DFT results

PET-OMAD-S+D3(BJ) (machine-learned potential) predicts that Sc2InYN4 [No. 65] has a bulk elastic modulus of 194 GPa. HSE06 predicts that Sr2CaAu3Si6 [No. 12] has a theoretical electronic band gap of 0.00 eV. PET-OMat-S (machine-learned potential) gives Cd5S4Se [No. 44] a V/N of 26.9 Å³/atom. OFR2 predicts that Y3As2Se [C2/m] has an electronic density of states near the Fermi level (within about 0.4 eV) of 0.282 states/eV per atom.